DFT results

Task: estimate the PET-OMat-S (machine-learned potential) result for tetragonal Ti$_{2}$AgZn in I4/mmm, no. 139.
Answer: frequency of the lowest Γ-point optical mode (negative values denote imaginary frequencies) 139.3 cm^-1